Calculated properties

[binary-encounter-Bethe (BEB) theory on Hartree-Fock orbitals with an ωB97M-V threshold] gaseous SiMe(NHMe), name: methyl(methylamido)silicon (remark: not checked against measurements): total electron-impact ionization cross section Q_ion(70 eV) = 11.7 Å², total electron-impact ionization cross section Q_ion(100 eV) = 11.2 Å², total electron-impact ionization cross section Q_ion(200 eV) = 8.62 Å², total electron-impact ionization cross section Q_ion(500 eV) = 4.95 Å², total electron-impact ionization cross section Q_ion(1000 eV) = 2.98 Å²